First-principles data

amorphous InGaZnO4, O atom (bonded to 2 In, 1 Ga and 1 Zn; 3.69 Å from the defect) at interstitial H (charge -1; as a hydroxyl; nearest metals Zn at 2.4 Å, Ga at 2.7 Å, In at 2.8 Å, In at 2.9 Å and Zn at 3.3 Å) by r²SCAN (remark: such values missed their lab check; a learned potential made the glass; metals trap two of the electrons, and in HSE06 such forms are almost never as stable as charge +1; includes a lasting rearrangement of the glass) → quadrupole coupling C_Q of ¹⁷O -3.51 MHz, field-gradient asymmetry η 0.21